Calculated properties

* t-ZrO$_{2}$(100), 3.6-Å-thick slab: PBE ionization energy 6.24 eV
* ordered W$_{0.5}$Mo$_{0.5}$Se$_{2}$ in C2/m, 2D sheet, 2L: r2SCAN+rVV10 ionization energy 5.31 eV
* PtTiSe$_{3}$Te in Pm, 2D sheet, 2L: r2SCAN+rVV10 (remark: doubtful) ionization energy 5.05 eV
* Al$_{6}$Te$_{2}$SSe$_{3}$, 2D sheet: HSE06+D3(BJ) (remark: doubtful) ionization energy 6.19 eV
* KMgAs in P4/nmm, (100) surface, 6.9 Å film: PBE ionization energy 3.58 eV
* Cd3ZnO4 in C2/m, (010) surface, 6.6 Å film: PBE ionization energy 5.02 eV
* thortveitite-type Mg2As2O7 in C2/m, (110) surface, 15.3 Å film: r2SCAN (remark: doubtful: the cells may differ in a second way, such as a distortion that only some of them made, so their differences needn't come from the stated change) ionization energy 8.02 eV
* BaSeO$_{3}$(010) in P2$_{1}$/m, 8.5-Å-thick slab: PBE ionization energy 5.96 eV
* alpha-Ga$_{2}$O$_{3}$(0001), 6.7-Å-thick slab: r2SCAN ionization energy 7.26 eV
* chalcopyrite CdSiAs$_{2}$(110) in I-42d, 6.3-Å-thick slab: LDA ionization energy 5.20 eV
* wurtzite InP(10-10) in P6$_{3}$mc, 3.6-Å-thick slab: PBE ionization energy 5.30 eV; vs measured: InP (F-43m): ionisation energy = 5.7 eV (photoemission threshold)
* Sc2Se2Te in I-4m2, (100) surface, 4.1 Å film: PBE ionization energy 5.60 eV
* ordered Cd$_{0.5}$Hg$_{0.5}$S(11-20) in R3m, 6.2-Å-thick slab: PBEsol ionization energy 5.69 eV
* Ba2LaNbO6 in C2/m, (010) surface, 12.1 Å film: PBEsol ionization energy 5.02 eV
* InGaAlAs3 in Imm2, (010) surface, 10.4 Å film: PBEsol ionization energy 4.99 eV
* LuRbSe$_{2}$(11-20) in R-3m, 8.3-Å-thick slab: HSE06@PBE ionization energy 5.05 eV
* rock-salt SnTe(001) in Fm-3m, 15.7-Å-thick slab: PBEsol ionization energy 4.12 eV
* CSi$_{2}$(110) in Imma, 5.1-Å-thick slab: PBEsol ionization energy 4.27 eV
* ZrSrO$_{2}$(11-20) in R3m, 5.4-Å-thick slab: PBEsol ionization energy 2.75 eV
* Cs$_{3}$BrI$_{2}$(100) in Cmmm, 9.4-Å-thick slab: PBE+D3(BJ) ionization energy 4.50 eV
* GaInAg$_{2}$Se$_{4}$(100) in I-4, 9.0-Å-thick slab: PBEsol ionization energy 5.66 eV
* ordered GaAs$_{0.5}$Sb$_{0.5}$(11-20) in P3m1, 6.3-Å-thick slab: HSE06 ionization energy 5.42 eV
* ordered InP$_{0.4}$Sb$_{0.6}$(100) in Imm2, 6.6-Å-thick slab: r2SCAN ionization energy 5.04 eV
* orthorhombic MgGeN$_{2}$(010) in Pna2$_{1}$, 6.7-Å-thick slab: PBE ionization energy 5.42 eV